Calculated properties

compound, case, method, remark, calculated band gap [eV]
rutile-type TiO2 with 1 Al and 1 V substituted on the Ti sublattice per 8-formula-unit cell, "lowest arrangement found, stress-free, space group P1", DFT (PBEsol), not checked against measurements, 1.67